Calculated properties

compound  space group  case  method  remark  result
amorphous In-Ga-Zn oxide (In:Ga:Zn = 1:1:2)  -  In atom (bonded to 5 O; to 6 O without the defect; 3.88 Å from the defect) at an O vacancy with one H 4.8 Å away (charge -1; as H on metal; the missing O was bonded to 1 In and 2 Zn; the metals nearest to the vacant site are In at 1.4 Å, Zn at 2.0 Å, Zn at 2.5 Å, Zn at 3.1 Å and Zn at 3.3 Å)  DFT-r2SCAN  not checked against measurements; a learned potential made the glass; metals trap two of the electrons, and in HSE06 such forms are almost never as stable as charge +1; without the cell's charged background, about 0.2 eV higher per unit of positive charge; with the core hole its sign may differ  In 1s XPS binding energy shift (initial-state approximation) referenced to the mean of all In sites in the defect-free film 0.28 eV; change in the atom's initial-state In 1s binding energy on introducing the defect -0.20 eV
ScAl  No. 221  isolated [110] nanowire with a diameter of 0.78 nm, made, wire stoichiometry Al6Sc6, 12 atoms in the 1D unit cell  DFT-r2SCAN  magnetic here, unlike the bulk, perhaps spuriously  maximum magnetic moment per atomic site 0.43 Bohr magnetons; minimum local magnetic moment (negative if antiparallel to the largest) -0.06 Bohr magnetons; Σμ_i over all atoms in the 12-atom cell 0.99 Bohr magnetons
Si(111), with one OH on each top Si atom  -  etch step (*Si)3Si(OH) + HBr(g) → (*Si)3SiBr + H2O(g) (HBr replacing OH), 1.15 nm² cell  r²SCAN+rVV10  this method missed its lab check on barriers; a higher saddle may lie on the way; the saddle covers only a later part of the step  activation barrier relative to the adsorbed reactants 0.58 eV
shorted MIM capacitor with a wurtzite Al0.67Sc0.33N(0001) dielectric and Mo(110) electrodes  -  8 cation planes thick, ordered alloy with zigzag chains of the rarer cation, bcc Mo strained to fit the film, abrupt single-domain model, with Nb in place of the metal of the electrode's first plane at its top interface, polarized toward the top interface, planes counted from the interface that the polarization points away from  r²SCAN+rVV10  not checked against measurements  average atoms-in-molecules (AIM) charge per cation in cation layer 1 2.18 e; average atoms-in-molecules (AIM) charge per cation in cation layer 2 2.23 e; average atoms-in-molecules (AIM) charge per cation in cation layer 3 2.23 e; average atoms-in-molecules (AIM) charge per cation in cation layer 4 2.22 e; average atoms-in-molecules (AIM) charge per cation in cation layer 5 2.22 e; average atoms-in-molecules (AIM) charge per cation in cation layer 6 2.22 e
Mn adatom on Au(100)  -  -  r²SCAN+rVV10  this method missed its lab check on metal adatoms  E_ads (vs. isolated atom, negative = bound) -3.431 eV
Ti adatom on Cu(110)  -  -  transition-state theory on PBEsol with r²SCAN+rVV10's prefactor  the same calculation in r2SCAN+rVV10 missed its lab check on barriers; the adatom is metastable, as it's lower once it enters or rearranges the surface; the prefactor is assumed, and may be tenfold off; only a scale, as the barrier is under 3 kT  site-exchange rate per path with a top-layer atom, 400 °C 1.4e+11 s⁻¹
a-HfO2 (6.7 OH/nm²)  -  N atom (bonded to 2 H and C, and to Hf of the surface) of intact adsorbed MeNH2, surface coverage 0.84 nm⁻²  PBEsol ΔSCF on r²SCAN+rVV10 geometries  its lab check passed, but had no case like this; one small patch, and a learned potential made the glass  N 1s binding energy (referenced to the vacuum level of the adsorbate-free surface, calibrated to one measured line) 404.85 eV
deprotonation of aqueous [Ag(C2H4NO2)(H2O)3] to give [Ag(C2H4NO2)(OH)]⁻, 2 H2O and H⁺  -  ligand, in any protonation state: glycinate  DLPNO-CCSD(T)/CBS//B3LYP-D4 plus ωB97M-V/SMD solvation with no outer waters and a literature proton hydration energy  the same calculation in ωB97M-V/SMD missed its lab check; the method's mean absolute error on like measurements is 4.4 log units  ionisation constant pKa at 25 °C 8.5
Pt(111) surface, no adsorbates or surface termination groups  -  reaction SiCl4 → SiCl3* + Cl* (dissociative adsorption), periodic surface cell, 1.07 nm²  rev-vdW-DF2//r²SCAN+rVV10  not checked against measurements; its electronic state is in doubt  binding energy before reaction (negative if bound) -0.41 eV; energy of reaction, from isolated reactants to product -1.26 eV; energy of reaction from isolated reactants to product, at the best site identified -1.39 eV
a-InGaO (In:Ga = 1:5)  -  Ga atom (bonded to 5 O; 3.39 Å from the defect) at an O vacancy holding one H (charge -1; as H on metal; the missing O was bonded to 3 Ga; nearest metals Ga at 1.8 Å, Ga at 1.8 Å, Ga at 2.6 Å, Ga at 3.4 Å and Ga at 3.5 Å)  DFT-r2SCAN  not checked against measurements; a learned potential made the glass; metals trap two of the electrons, and in HSE06 such forms are almost never as stable as charge +1; includes a lasting rearrangement of the glass; without the cell's charged background, about 0.2 eV higher per unit of positive charge; with the core hole its sign may differ  Ga 1s XPS binding energy shift (initial-state approximation) referenced to the mean of all Ga sites in the defect-free film -0.36 eV; change in the atom's initial-state Ga 1s binding energy on introducing the defect -0.07 eV
unfunctionalized TiC(100)  -  ordered monolayer of the thiol C18H38S (R-SH → RS* + ½ H2, R = octadecyl), 2-molecule cell, 4.29 molecules/nm²  rev-vdW-DF2  not checked against measurements  reaction energy per molecule relative to the uncoated surface and gas-phase molecules (negative = favorable) -2.17 eV; reaction energy per unit area relative to the uncoated surface and gas-phase molecules (negative = favorable) -9.3 eV/nm²; work function Φ of the uncoated substrate 4.73 eV
MgCl2(10-14)  -  ligand transfer Cl* + Hdmae → dmae* + HCl (dmae = 2-dimethylaminoethoxide), which hands dmae to a top Mg atom (originally bonded to 5 Cl), 1.56 nm² cell  RPBE//r²SCAN+rVV10  not checked against measurements  initial-state adsorption energy E_ads (negative values indicate binding) -0.34 eV; reaction energy with products still adsorbed, relative to the separated reactants 0.23 eV; net reaction energy including product desorption, relative to the separated reactants, for the lowest-energy surface form found 0.00 eV
an O vacancy near the interface of orthorhombic HfO2(100) on amorphous SiO2  -  3.0 Å into the orthorhombic HfO2 from interface 2, at a site bonded to 4 Hf  DFT-HSE06  one site in one model; a metastable level; this method missed its lab check  optical charge transition level from +1 to 0 with respect to the VBM of orthorhombic-phase HfO2, positive upward 5.11 eV; E_relax after vertical transition (+1 → 0) 1.10 eV; optical charge transition level from 0 to +1 with respect to the VBM of orthorhombic-phase HfO2, positive upward 2.83 eV; E_relax after vertical transition (0 → +1) 1.18 eV; mass-weighted structural difference between the equilibrium geometries in charge states +1 and 0 4.0 amu^½ Å
AuAl2  No. 225  free-standing (111) slab, 1.73 nm thick,, 15-atomic-layer slab, both surfaces Al-terminated, unrelaxed spacing of 0.87 Å to the subsurface Au layer, T = 300 K, transport along [1-21]  PBEsol on rescaled r²SCAN geometries  not checked against measurements  ballistic conductance per unit width 14.1 G₀/nm; ballistic Landauer conductance per cross-sectional area G/A 0.629 ×10¹⁵ S/m²; ratio of ballistic conductance per cross-sectional area to that of the bulk 0.843; conductivity relative to bulk at the same constant relaxation time 0.694
gas-phase ion-pair formation e⁻ + Co(NMe2)2 → Co(NMe2)⁻ + NMe2⁺ (rearranged) + e⁻  -  -  r²SCAN-D4//ωB97X-D3(BJ)  not checked against measurements  thermochemical threshold at 0 K 7.94 eV
a bilayer of PtSSe (S-Pt-Se from the bottom) on GaS sliding from AbbA BcA to AbbA CaB stacking  -  sites lettered from the bottom, anions in capitals, strained to a common lattice  optB86b-vdW  not checked against measurements; sensitive to the choice of valence shells  interlayer binding energy (in AbbA BcA stacking) 21.11 meV/Å²; interlayer sliding barrier from the AbbA BcA stacking 21.26 meV per unit cell; sliding barrier per area (out of AbbA BcA stacking) 1.886 meV/Å²; energy barrier for sliding out of AbbA CaB stacking 16.72 meV per unit cell; peak interlayer shear stress (out of AbbA BcA stacking) 450 MPa